With r2SCAN meta-GGA, we obtain for an O atom (bonded to 1 In and 2 Ga; 3.75 Å from the defect) at interstitial H (charge -1; as a hydroxyl; nearest metals Zn at 2.5 Å, In at 2.7 Å, Ga at 2.9 Å, In at 3.0 Å and In at 3.0 Å) in melt-quenched amorphous InGaZnO4 (quench rate 270 K/ps) (remark: not checked against measurements; a learned potential made the glass; it may ionize in a larger cell; metals trap two of the electrons, and in HSE06 such forms are almost never as stable as charge +1; without the cell's charged background, about 0.2 eV higher per unit of positive charge; with the core hole its sign may differ) an initial-state O 1s binding-energy shift (relative to its element's mean in the defect-free film) of 0.12 eV and an initial-state O 1s binding-energy shift (relative to the same atom without the defect) of 0.03 eV.
With r2SCAN meta-GGA, we obtain for an O atom (bonded to 4 In; 3.29 Å from the defect) at interstitial H (charge -1; as a hydroxyl; nearest metals Ga at 2.3 Å, In at 2.4 Å, In at 2.6 Å, Zn at 2.7 Å and In at 2.9 Å) in amorphous InGaZnO_x (In/Ga/Zn molar ratio 2/1/2) (remark: not checked against measurements; a learned potential made the glass; metals trap two of the electrons, and in HSE06 such forms are almost never as stable as charge +1; without the cell's charged background, about 0.2 eV higher per unit of positive charge; with the core hole its sign may differ) an initial-state O 1s binding-energy shift (relative to its element's mean in the defect-free film) of 0.34 eV and an initial-state O 1s binding-energy shift (relative to the same atom without the defect) of -0.32 eV.
With r2SCAN meta-GGA, we obtain for an O atom (bonded to 2 In and 1 Ga; to 3 In and 1 Ga without the defect; 1.68 Å from the defect) at interstitial H (charge +1; as a hydroxyl; nearest metals In at 2.5 Å, In at 2.7 Å, In at 2.7 Å, In at 2.9 Å and In at 3.0 Å) in a-InGaO (In:Ga = 3:1) (remark: not checked against measurements; a learned potential made the glass; includes a lasting rearrangement of the glass; without the cell's charged background, about 0.2 eV higher per unit of positive charge; with the core hole its sign may differ) an initial-state O 1s binding-energy shift (relative to its element's mean in the defect-free film) of 0.27 eV and an initial-state O 1s binding-energy shift (relative to the same atom without the defect) of -0.25 eV.